Simulation summary

rev-vdW-DF2 run on aluminum incorporated at one lattice site of the silicon plane that terminates the (112) surface of tetragonal WSi2 finished: height h of Al above the top atoms of the bare surface = 0.06 Å, off-site relaxation distance of aluminum = 0.08 Å, nearest Al–Si separation = 2.58 Å, nearest Al–W separation = 2.59 Å, Bader charge on Al = 1.21 e, greatest distance moved by a host atom = 0.09 Å
rev-vdW-DF2 run on substitutional Al on the Rh site 0.5 Å below the Si-terminated (011) surface of MnP-type RhSi, cell edges b₀ < a₀ < c₀ finished: height h of Al above the top atoms of the bare surface = -0.23 Å, off-site relaxation distance of aluminum = 0.34 Å, nearest Al–Si separation = 2.51 Å, nearest Al–Rh separation = 2.67 Å, Bader charge on Al = 1.56 e, greatest distance moved by a host atom = 0.26 Å
rev-vdW-DF2 run on Al in place of one Si atom 5.0 Å below the Ni/Si-terminated NiSi(010) surface, axes b < a < c finished: height h of Al above the top atoms of the bare surface = -4.95 Å, off-site relaxation distance of aluminum = 0.06 Å, nearest Al–Ni separation = 2.37 Å, nearest Al–Si separation = 2.69 Å, Bader charge on Al = 1.77 e, greatest distance moved by a host atom = 0.13 Å
rev-vdW-DF2 run on Al in place of one Ru atom 4.3 Å below the Al-terminated RuAl(100) surface finished: height h of Al above the top atoms of the bare surface = -4.28 Å, off-site relaxation distance of aluminum = 0.02 Å, distance from the Al atom to its nearest Al neighbor = 2.71 Å, nearest Al–Ru separation = 2.85 Å, Bader charge on Al = 0.68 e, greatest distance moved by a host atom = 0.17 Å
rev-vdW-DF2 run on substitutional Al at the Si site 5.4 Å below the Sc-terminated ScSi(010) surface, axes c < a < b (remark: run without spin, though it may be magnetic) finished: height h of Al above the top atoms of the bare surface = -5.34 Å, off-site relaxation distance of aluminum = 0.05 Å, nearest Al–Si separation = 2.47 Å, nearest Al–Sc separation = 2.80 Å, Bader charge on Al = -0.23 e, greatest distance moved by a host atom = 0.09 Å
rev-vdW-DF2 run on single Al-for-Ni substitution (site depth 0.7 Å) in Ni-terminated δ-Ni2Si(100), b < a < c setting, Al relaxes off-site finished: height h of Al above the top atoms of the bare surface = 0.19 Å, off-site relaxation distance of aluminum = 0.87 Å, nearest Al–Ni separation = 2.43 Å, nearest Al–Si separation = 2.44 Å, Bader charge on Al = 1.38 e, greatest distance moved by a host atom = 0.20 Å
rev-vdW-DF2 run on Al in place of one N atom 0.8 Å below the N-terminated ε-TaN(10-11) surface, Al does not stay on-site when relaxed finished: height h of Al above the top atoms of the bare surface = 0.63 Å, off-site relaxation distance of aluminum = 1.62 Å, nearest Al–N separation = 1.98 Å, Bader charge on Al = 0.49 e, greatest distance moved by a host atom = 0.20 Å
rev-vdW-DF2 run on Al in place of one Ir atom 4.4 Å below the Al/Ir-terminated IrAl(110) surface finished: height h of Al above the top atoms of the bare surface = -4.31 Å, off-site relaxation distance of aluminum = 0.12 Å, distance from the Al atom to its nearest Al neighbor = 2.68 Å, nearest Al–Ir separation = 2.83 Å, Bader charge on Al = 1.39 e, greatest distance moved by a host atom = 0.13 Å